DFT results

When MgZn4Ge (F-43m) is calculated with DFT-r2SCAN, the mean Bader charge (Mg) is 1.56 e, the mean Bader charge (Zn) is -0.28 e and the mean Bader charge (Ge) is -0.43 e.
When Y₃ScPd₄ (Pmmm, no. 47) is calculated with DFT-r2SCAN, the mean Bader charge (Y) is 1.65 e, the mean Bader charge (Sc) is 1.59 e and the mean Bader charge (Pd) is -1.63 e.
We ran DFT-r2SCAN on Cu2InAlSe4 (I-42m) and found that its mean Bader charge (Cu) is 0.41 e, its mean Bader charge (In) is 1.13 e, its mean Bader charge (Al) is 2.19 e and its mean Bader charge (Se) is -1.04 e.
We ran r2SCAN+U on Sr3NiRhO6 (R-3c) and found that its mean Bader charge (Sr) is 1.59 e, its mean Bader charge (Ni) is 1.24 e, its mean Bader charge (Rh) is 1.49 e and its mean Bader charge (O) is -1.25 e.